We ran r²SCAN on wurtzite Zn0.67Mg0.33O with 8.33% Na on the cation sublattice compensated by V_O on 4.17% of O sites (fully relaxed Zn28Mg16Na4O46 supercell, one special quasi-random structure) (remark: not checked against measurements) and found that its thickness coupling coefficient kt² is 15.1 %.
When AlSb (F-43m) with Te replacing 1.56% of the Sb atoms (2.7×10²⁰ cm⁻³) (ordered neutral dopants, r2SCAN+rVV10 lattice parameters of the pristine host, spin-orbit coupling neglected) is calculated with TASK on r2SCAN geometries (remark: the same calculation in HSE06 missed its lab check), the computed band gap change of the undoped host at the same electron concentration in a jellium background is -0.020 eV, the optical mass m_opt with the donors replaced by host atoms and jellium at the same free-electron count is 0.379 m0 and the bare plasma energy of the jellium-doped host at the same electron density is 0.986 eV.
When interstitial Au in stibnite Sb2S3 [Pnma] is calculated with DD-RSH-CAM (remark: a lower state may be missing; spin-orbit coupling matters here, and is left out; less sure for a partly filled d or f shell; a charge may not be stable; this method missed its lab check), the E(+/3+) - E_VBM is 0.14 eV and the E_CBM - E(+/3+) is 1.67 eV.
We ran harmonic transition-state theory on RPBE//rev-vdW-DF2 on the reaction Ru(hfac)2(CO)2* → Ru(hfac)2(CO)* + CO* on Ru(0001) precovered with 13.2 Al per nm² (1.59 nm² cell, hfac: hexafluoroacetylacetonate) (remark: the surface itself rearranges; an adsorbed state may be short-lived; the search may have missed a lower arrangement of the layer; may be too fast, as any rise to the separated fragments isn't counted) and found that its log10 of the forward rate coefficient in s⁻¹ at 200 °C is 8.0, its log10 of the forward rate coefficient in s⁻¹ at 300 °C is 8.8 and its log10 of the forward rate coefficient in s⁻¹ at 400 °C is 9.3.
We ran HISS on substitutional nitrogen (N_O) near the interface in an amorphous Al2O3-on-InGaZn4O7 stack, both layers amorphous (0.0 Å deep in the a-Al2O3 layer measured from interface 1, bonded to 2 Al and 2 Zn) (remark: one site in one model; a metastable level in HSE06; includes a wider rearrangement of the stack; the same calculation in HSE06 missed its lab check) and found that its (+2/-1) charge transition level above the VBM of amorphous InGaZn4O7 is 2.10 eV.
When Pd on Zr's site in monoclinic ZrO2 [P21/c] (net spin 0 μB at charge 0 and 1 μB at charge -1) is calculated with HISS + one-dimensional multiphonon theory with HSE06 coupling (remark: from an extrapolated curve; such values missed their lab check badly, and real capture can be far faster), the direct MPE electron capture cross section at 300 K (initial charge 0) is 1.9e-22 cm².
When zinc blende Zn0.67Mg0.33O with Ca on 4.17% of the cation sites (stress-free, one quasi-random Zn30Mg16Ca2O48 cell) is calculated with LDA (remark: not checked against measurements), the relative energy with respect to the wurtzite phase is 26.0 meV per formula unit.
We ran r2SCAN on r2SCAN+rVV10 geometries on a C atom (in C3H10NSi; bonded to 3 H and Si; one of 3 alike) of the adsorbed product of the step SiMe3(NHSiMe3) → SiMe3* + NHSiMe3* on clean TiN(100) (areal coverage of 0.86 per square nanometer) (remark: the program warned about the relaxation's electronic state; the product may have lower forms) and found that its Bader charge on C in the ground state is -0.63 e and its range (max − min) of C 1s shifts over like atoms in the initial-state approximation is 0.25 eV.
We ran PBEsol (partly with r2SCAN force constants) + T-matrix and Boltzmann transport on Ga-site La (LaGa) in hexagonal GaN (charge state +1, 1 unpaired electron, free-carrier scattering neglected, directionally averaged) (remark: the same calculation in r2SCAN missed its lab check on dopants that give free carriers; the defect's scattering is probably a little low; leaves out scattering by the defect's spin or reorientation; rough, as its electronic state depends on the k-points; sensitive to a small gap between the defect's levels) and found that its defect density required to reduce the lattice thermal conductivity by 10% at 300 K is 1.5e+18 cm^-3 and its defect density required to reduce the lattice thermal conductivity by 50% at 300 K is 3.6e+19 cm^-3.
When P/m-HfO2(-111) (single adatom, clean surface) is calculated with transition-state theory on r2SCAN+rVV10 (remark: this method missed its lab check on barriers), the jump rate per path in the next-easiest direction after the easiest at 25 °C is 5.6e-13 s⁻¹, the jump rate per path in the next-easiest direction after the easiest at 100 °C is 5.5e-08 s⁻¹, the jump rate per path in the next-easiest direction after the easiest at 250 °C is 0.027 s⁻¹ and the jump rate per path in the next-easiest direction after the easiest at 400 °C is 39 s⁻¹.
When the reaction O-H* + ZnEt2 → O-ZnEt* + C2H6 (first ligand exchange) on rutile SnO2(110), hydroxylated with 4.7 terminal OH/nm² and 4.7 bridging OH/nm² (periodic surface cell, 1.29 nm²) is calculated with rev-vdW-DF2//r2SCAN+rVV10 (remark: r2SCAN+rVV10 missed its lab check on barriers; charge probably enters the slab's conduction band, so it's sensitive to the k-mesh and method; sensitive to the slab's thickness; the path was followed in a higher electronic state; the surface has already gained unpaired spins), the transition-state energy relative to the adsorbed state is 0.94 eV.
When the N_2O≡Si• dangling bond with added F, near the Si2N2O/Si(001) interface (a-Si2N2O side of interface 1, d = 3.5 Å) is calculated with r²SCAN (remark: one site in one model; shallow levels aren't counted; a lower structure may be missing), the defect charge stable across the Si bandgap is 0.00 e.
We ran ωB97M-V/C-PCM//B3LYP-D4 on aqueous Cd-Te scission with HF as the etching species (Cd(OH)(H2O)2-TeH cluster for CdTe) (3 extra explicit H2O, [etchant] = 1 M, incoming ligand coordinates to the metal first) (remark: this method missed its lab check; a structure keeps a stray imaginary mode; includes the metal's uptake of water; the metal may hold too few waters) and found that its Gibbs energy change ΔG for forming the prereaction complex from the separated reactants at 25 °C is -52.8 kJ/mol, its ΔG_TS1 relative to the sum of the isolated reactants (Cd–F bond making, T = 25 °C) is -39.7 kJ/mol, its G(intermediate) − G(separated reactants) at 25 °C (bond intact, new non-aqua ligand on the metal) is -50.9 kJ/mol, its relative Gibbs free energy of transition state 2 vs. separated reactants, Cd–O bond forming and Cd–Te bond breaking, at 25 °C is 16.8 kJ/mol and its free energy of the product complex with respect to the isolated reactants at 25 °C is 4.4 kJ/mol.
When a Si atom (bonded to 1 O at 1.70 Å and 2 Si at 2.42 to 2.43 Å; 0.0 Å from the defect's centre; 0.1 Å into the Si from the Si/SiO2 interface at the channel's lower face) at a Si dangling bond (backed by two Si and one O) (charge -1; 0.1 Å into the Si from the Si/SiO2 interface at the channel's lower face) in a stack of Si(001)/SiO2/ZrO2 stack is calculated with r2SCAN ΔSCF on HSE06 geometries (remark: atoms' shifts narrowly missed their lab check; one small model of the interface; the frozen core made Si's shifts 12% too large in test molecules), the Si 2p CLS vs. the average BE inside defect-free Si is -0.49 eV.
When Pd at an interstitial site (Pd_i) in cubic ZnS is calculated with r2SCAN with HSE06 band edges (remark: a lower state may be missing; a further charge may be stable; a charge may not be stable), the most positive stable charge is 2 e.
We ran RPBE-D3//r2SCAN+rVV10 on CH4 adsorbed on fluorinated MgO(111), with 13.1 bridging F per nm² (coverage 1.09 per nm², intact) (remark: not checked against measurements) and found that its energy of adsorption, negative when adsorption is favorable is -0.14 eV.
We ran HSE06 on r2SCAN geometries on a Ga atom (bonded to 4 O and 1 H; to 4 O without the defect; 1.72 Å from the defect) at interstitial H (charge -1; as H on metal; nearest metals Zn at 1.6 Å, Ga at 1.7 Å, Ga at 3.1 Å, Zn at 3.2 Å and Zn at 3.4 Å) in amorphous gallium-zinc oxide (1:5 Ga:Zn) (remark: such values missed their lab check; a learned potential made the glass; usually not the lowest form at this charge) and found that its NQCC C_Q for Ga-71 is 8.7 MHz.
When the 36 In atoms in amorphous indium-zinc oxide (1:1 In:Zn) (melt-quench model no. 7, without defects) is calculated with r²SCAN (remark: not checked against measurements; a learned potential made the glass), the σ of the initial-state In 1s CLS over atoms is 0.25 eV, the most negative initial-state In 1s XPS chemical shift from the mean binding energy is -0.58 eV and the largest positive deviation of the initial-state In 1s core-electron binding energy (CEBE) from its mean over the atoms is 0.47 eV.
When reacted GeH4 (split into GeH3 (on N and Si) and H (on Si)) on beta-Si3N4 (0001) (clean surface) (areal coverage of 0.67 per square nanometer) is calculated with r2SCAN on r2SCAN+rVV10 geometries (remark: the surface is metastable, as it has a lower form; other products may be lower), the ΔE_vac relative to the adsorbate-free surface is -0.57 eV.
When an O atom (in C3NiO3; bonded to C; O-C 1.16 Å; one of 2 alike) of the adsorbed product of the step Ni(CO)4 → Ni(CO)3* + CO* on bare (111)-oriented platinum surface (areal coverage of 0.94 per square nanometer) is calculated with PBEsol ΔSCF on r2SCAN+rVV10 geometries (remark: not checked against measurements; the program warned about the relaxation's electronic state; the product may have lower forms), the O 1s binding energy shift relative to O bonded to C in gas-phase Ni(CO)4 (work function of the adsorbate-free surface added) is -3.01 eV.
We ran r2SCAN+rVV10 on wurtzite GaN with P on 2.08% of the anion sites (stress-free, Ga48PN47 cell) (remark: this method missed its lab check) and found that its basal-plane high-frequency permittivity ε∞,11, 3 ∥ c is 5.50 and its high-frequency relative permittivity ε∞ along c is 5.68.
When Pca2₁ ZrO2 with 6.25% Tb on cation sites, compensated by vacancies on 1.56% of O sites (fully relaxed Zr30Tb2O63 supercell, one special quasi-random structure) is calculated with HSE06 on r2SCAN+rVV10 geometries (remark: not checked against measurements; 4f levels left out), the computed VBM–CBM gap (counting any defect levels) is 5.03 eV.
When an extra Si atom in amorphous TaB2 (relaxed from the largest voids, mean over sites) is calculated with PBEsol on r2SCAN geometries (remark: the same calculation in r2SCAN missed its lab check; a learned potential made the glass; a lower path may be missing; single hops understate the barrier to diffusion), the single-hop diffusion barrier, easiest hop is 1.47 eV and the E_sol at the saddle point of the easiest hop, referenced to bulk Si is 2.13 eV.
When the gas-phase oxidative-addition pathway from Pt(CH3)2 + HF to PtH(CH3)2F is calculated with PBE0-D3(BJ)//ωB97X-D3(BJ) (remark: the same calculation in ωB97M-V missed its lab check on transition metals' reaction enthalpies), the H(products) − H(reactants) at 298 K is -19.4 kJ/mol.
When Si3H8* dissociation into SiH3SiHSiH3* and H* on the Si-terminated (112) surface of tetragonal WSi2 with 8.0 preadsorbed Cl atoms per nm² (cell cross-section 1.24 nm^2) is calculated with harmonic transition-state theory on optB88-vdW//rev-vdW-DF2 (remark: the same calculation in rev-vdW-DF2 missed its lab check on clean surfaces' barriers; the surface itself rearranges; the layer rearranges into a lower form than its reference; the layer has a lower arrangement that the search missed; counts from the reactant's rearranged layer; the top may be too high, as its layer is in a higher form than the reactant's; may include a further rebuilding of the surface), the log10 of the forward rate coefficient in s⁻¹ at 200 °C is -6.1, the log10 of the forward rate coefficient in s⁻¹ at 300 °C is -3.1 and the log10 of the forward rate coefficient in s⁻¹ at 400 °C is -0.9.
We ran r²SCAN on a Ga atom (bonded to 4 O; 3.77 Å from the defect) at an O vacancy (charge +2; the missing O was bonded to 2 Ga and 1 Zn; nearest metals Ga at 1.7 Å, Ga at 2.0 Å, Zn at 2.3 Å, Ga at 2.6 Å and Ga at 2.7 Å) in amorphous gallium-zinc oxide (1:1 Ga:Zn) (remark: such values missed their lab check; a learned potential made the glass) and found that its NQCC C_Q for Ga-71 is -20.8 MHz and its asymmetry ηQ of the quadrupole coupling tensor is 0.81.
When InN (P63mc) with Si on 1.39% of the In sites (4.5×10²⁰ cm⁻³) (periodic array of neutral dopants, at the undoped r2SCAN lattice, no spin-orbit coupling) is calculated with LAK on r2SCAN geometries (remark: the same calculation in HSE06 missed its lab check), the computed change in Eg with doping (host-like valence edge to host-like conduction edge) is -0.005 eV.
When the reaction Pt(CH2CHCH2)2* → Pt(CH2CHCH2)* + CH2CHCH2* on Si-terminated PtSi(011) (axes b < a < c) precovered with 3.8 CH2CHCH2 per nm² (cell cross-section 1.58 nm^2) is calculated with harmonic transition-state theory on rev-vdW-DF2 (remark: this method missed its lab check on clean surfaces' barriers; the layer rearranges into a higher form than its reference, and a lower one may exist; any barrier to entering the layer is left out; no saddle, and the path may rise further; may be too fast, as any rise to the separated fragments isn't counted), the log10 of the unblocked reaction probability per gas-surface encounter at 300 °C (no blocking by the layer) is 0.0.
We ran ωB97M-V/SMD//B3LYP-D4 with no outer waters on Rh(C3H4N2)(OH)(H2O)4²⁺ (aq) (octahedral, singlet, ligand bound by 1 ring N, protonated at ring N; ligand, in any protonation state: pyrazole) and found that its Rh–N(ring) Wiberg bond index is 0.50, its Rh-OH bond order (Wiberg) is 0.59, its Rh–Ow Wiberg bond index (min) is 0.24 and its highest WBI among the Rh–H2O bonds is 0.35.
When the reaction Rh(CH2CHCHCH2)(Cp)* → Rh(CH2CHCCH2)(Cp)* + H* on Rh(111) is calculated with harmonic transition-state theory on optB88-vdW//rev-vdW-DF2 (remark: the same calculation in rev-vdW-DF2 missed its lab check on barriers; an adsorbate's ring lies on the surface, and has nearly left its metal), the log10 of the forward rate coefficient in s⁻¹ at 200 °C is 5.8, the log10 of the forward rate coefficient in s⁻¹ at 300 °C is 6.9 and the log10 of the forward rate coefficient in s⁻¹ at 400 °C is 7.8.
We ran transition-state theory on RPBE on a single Bi adatom at an A step (with a square microfacet) of Ni(111) (remark: the same calculation in r2SCAN+rVV10 missed its lab check on barriers; only a scale, as the barrier is under 3 kT) and found that its single-path rate of terrace migration by hopping at 25 °C is 5.9e+10 s⁻¹, its single-path rate of terrace migration by hopping at 100 °C is 1.1e+11 s⁻¹, its single-path rate of terrace migration by hopping at 250 °C is 2.1e+11 s⁻¹ and its single-path rate of terrace migration by hopping at 400 °C is 3e+11 s⁻¹.
When the gas-phase silylation Ni(Me-amd)2 + SiH4 → Ni(Me-amd)(SiH3) + HMe-amd (HMe-amd: N,N'-dimethylacetamidine, Me-amd: N,N'-dimethylacetamidinate) is calculated with PW6B95-D3(BJ)//ωB97X-D3(BJ) (remark: not checked against measurements; the saddle lies below the separated products), the TS enthalpy relative to isolated reactants (triplet surface, T = 298 K) is 84.6 kJ/mol.